DFT results

| formula | case | theory | remark | result |
|---|---|---|---|---|
| amorphous HfO2 with 6.7 F per nm² | MoCl5 adsorbed, 1.19 nm² cell, gas at 10 Pa | transition-state theory on optB88-vdW//r²SCAN+rVV10 | not checked against measurements; one patch of a glass that a learned potential made; the slab has a lower form | log10(θ) at adsorption-desorption equilibrium for the intact molecule, 250 °C, reactions ignored -0.1 |
| bare (100) face of TiN | reaction [C6H5N]H* + AlHMe2 → [C6H5N]AlHMe* + CH4 (AlHMe2 = hydridodimethylaluminium) at a full inhibitor layer of aniline (bound by aniline → C6H6N* + ½ H2; 4.5 per nm²), cell footprint 1.78 nm² | r²SCAN+rVV10 | not checked against measurements | ΔE<sub>rxn</sub> (separated reactants → adsorbed products) -1.27 eV; energy of the separated products relative to the separated reactants -1.37 eV |
| amorphous SiO<sub>2</sub> with 4.1 OH/nm² | dicarbonyl(methylcyclopentadienyl)(nitrosyl)molybdenum adsorbed on a full inhibitor layer of (dimethylamino)trimethylsilane (bound by SiMe3(NMe2) + H* → SiC3H9* + C2H7N; 2.8 per nm²), less one molecule per cell,, cell footprint 1.45 nm² | HSE06-D3(BJ)//r²SCAN+rVV10 | not checked against measurements; one patch of a glass that a learned potential made; the slab has a lower form | energy of molecular adsorption, with negative values meaning bound -0.80 eV |
| bare tungsten(110) | reaction MoO2Br2 → MoO2Br* + Br* at a full inhibitor layer of butanethiol (bound by BuSH → C4H9S* + ½ H2; 6.1 per nm²), 10 Pa gas pressure, 1.48 nm² cell | transition-state theory on optB88-vdW//r²SCAN+rVV10 | not checked against measurements; from a constrained structure, not a true saddle; the adsorbed precursor is ionized, so this holds only at about one per cell; the inhibitors move aside, over an unknown barrier; the top may be a constrained point on the way into the layer; with estimated vibrations | Arrhenius activation energy E<sub>a</sub> with the adsorbed state as initial state, T = 400 °C 3.04 eV; base-10 logarithm of the unimolecular rate constant from the adsorbed state in s⁻¹ at 400 °C -10.6 |